PBEsol on r2SCAN+rVV10 geometries run on a free-standing (-111) film of 6 cation layers cut from monoclinic (P21/c) HfO2, bare, doped with 2 In for Hf and 1 O vacancy per 44 Å² cell, dopants in the outermost cation layer (remark: not checked against measurements) finished: solution energy (taking up bixbyite In2O3 and giving off monoclinic HfO2) = 0.072 eV per In, vacuum-level offset of the doped film minus that of the undoped film (dopant-side face relative to the opposite face) = -0.56 eV